Calculated properties

Within r²SCAN, a near-interface N-Ga3 dangling bond for HfO2 on GaN(0001) (1.2 Å into the GaN from interface 2, the N face, (000-1), of GaN against HfO2, total charge 0, reaction: N-H → bare N + H on a nearby anion) (remark: one path at one site in one model; only H's modes are counted; not checked against measurements) is found to have a ΔE_ZPE‡ (forward, H) of -0.161 eV, a zero-point correction to the forward migration or reaction barrier for ²H of -0.114 eV, a change in reverse barrier height due to zero-point energy, H case of -0.143 eV, a ΔE_ZPE,rev (D) of -0.101 eV, a zero-point energy of the products minus that of the reactants, with hydrogen of -0.018 eV and a ZPE(final state) − ZPE(initial state), D isotope of -0.013 eV.
The etch step (*Si)GeCl3 + *Si-Cl → *Si-*Si + GeCl4(g), where the two that stay were already bonded before the step (GeCl4 leaving, with a neighbour's Cl; once the site has reacted with 2 HCl) on Si0.5Ge0.5(100)(2×1) with two Cl per dimer (one on each atom) (initial d(Ge-Cl) = 2.15, 2.16, 2.16 Å and d(Ge-Si) = 2.45 Å at the reacting Ge, 2.45 Å bond broken, cell area 1.22 nm²) was studied in HSE06-D3(BJ)//r2SCAN+rVV10 (remark: not checked against measurements; includes the strain of a crowded layer; may include the relief of strain in an etched pit; one random arrangement of the alloy), where its energy change to the adsorbed products prior to desorption equals 1.36 eV.
the reactant complex of the gas-phase protolysis Al(CH3CH(CH3)O)(CH3)2 + PH3 → Al(CH3CH(CH3)O)(CH3)(PH2) + CH4 (spin singlet) was studied in PBE0-D3(BJ)//ωB97X-D3(BJ) (remark: not checked against measurements), where its enthalpy minus the summed enthalpies of the isolated reactants, all at 298 K equals -42.3 kJ mol⁻¹.
Within r2SCAN molecular dynamics, the O recoil in indium gallium zinc oxide (layered, Ga/Zn-ordered structure, axes b < a < c, bonded to 2 Ga and 2 Zn, 182-atom cell at 0 K, kicked about 3° off [010], 33° from pointing at a bonded neighbour, on a line that passes 0.2 Å from the O atom 3.3 Å ahead, one trajectory after a recoil of 17.2 eV) is found to have a final distance of the primary recoil atom from its original lattice site of 3.7 Å.
Within GGA-PBEsol, single layer PbSnS2 of SnS type (upper: Sn and S, lower: Pb and S) (with no polar displacement, on its own relaxed lattice) (remark: not checked against measurements) is found to have a total-energy difference E − E(polar) of 2.33 meV per 4-atom cell.
N on a lattice site complexed with Ge on a lattice site in c-elemental silicon (net magnetization 1 μB (q = 0), 0 μB (q = -1)) was studied in HSE (remark: such barriers missed their lab check, and real ones can be far lower), where its electron capture barrier E_b (classical, CCD, initial charge state q = 0) equals 0.00 eV, its nonradiative electron capture barrier in the Marcus approximation, charge state 0 before capture equals 0.00 eV and its ΔE_b for h⁺ capture (Marcus), initial charge state -1 equals 0.33 eV.
Within PBEsol on r2SCAN geometries, La_i in amorphous Y2O3 (q = +3 e, Fermi level in mid-gap, arithmetic mean over the global-minimum sites of the cells) (remark: not checked against measurements; a learned potential made the glass; the glass settled further in some cells) is found to have a solution energy referenced to bulk La of -5.25 eV and a formation energy with μ_La set to the energy of an isolated La atom of -9.99 eV.
Within ωB97X-D3(BJ), the reaction of SiH2I2 with (CH3)3CNH2 to form SiH2INHC(CH3)3 and HI in the gas phase is found to have an entropy of activation at 298 K and 1 bar (singlet pathway, from separated reactants) of -178.1 J/(mol K) and a ZPE contribution to ΔH‡ relative to the separated reactants on the singlet surface of -8.9 kJ mol⁻¹.
An H atom (neighbours Ga at 1.59 Å (which has 4 O), In at 2.01 Å (5 O); nearest O at 2.37 and 2.54 Å) at an O vacancy with one H 3.2 Å away (charge -1; as H on metal; the missing O was bonded to 3 In and 1 Ga; the metals nearest to the vacant site are Ga at 1.7 Å, In at 1.8 Å, In at 2.5 Å, Ga at 3.6 Å and Ga at 3.7 Å) in amorphous In-Ga mixed oxide with a molar In-to-Ga ratio of 1:1 was studied in HSE06 on r2SCAN geometries (remark: such values missed their lab check, which had only other elements; a learned potential made the glass; metals trap two of the electrons, and in HSE06 such forms are almost never as stable as charge +1), where its ²H QCC (C_Q) equals 0.076 MHz and its η_Q equals 0.16.
Within HSE, Hf-site Ti complexed with Hf-site Lu in monoclinic hafnium(IV) oxide [#14] (charge +2, spin 3/2, about C1 symmetry, nucleus: O with 2 Hf at 2.17 to 2.19 Å, 1 Ti at 2.21 Å and 2 O at 2.47 to 2.48 Å, 2.47 Å from the atom with the most spin) is found to have a smallest-magnitude principal value of the ¹⁷O hyperfine tensor of 24.0 MHz, a ¹⁷O HFC principal value A_ii (second largest in magnitude) of 25.0 MHz, a principal component of A(¹⁷O) with the largest absolute value of -95.0 MHz and a core-polarization contribution to the ¹⁷O isotropic hyperfine coupling constant of 34.2 MHz.
one F atom on free-standing monolayer h-BN with a single N vacancy (the relaxed defect's two sides differ, and one is called the upper) was studied in RPBE-D3(0) on r2SCAN+rVV10 geometries (remark: r2SCAN+rVV10 missed the one such barrier measured; only between two bound sites, not for getting free; leaving the opening costs more; partly strain, at r2SCAN+rVV10's lattice constant), where its barrier to pass through the sheet from where it lands, from above equals 3.85 eV and its activation energy for crossing the sheet upward from its landing site equals 3.85 eV.
Ir_i in amorphous WO3 (q = +2 e, Fermi level in mid-gap, arithmetic mean over the global-minimum sites of the cells) was studied in DD-PBE0 on r2SCAN geometries (remark: not checked against measurements; a learned potential made the glass; the glass settled further in some cells; charge or spin leaves the guest in some cells), where its formation energy with μ_Ir set to the energy of an isolated Ir atom equals -7.54 eV.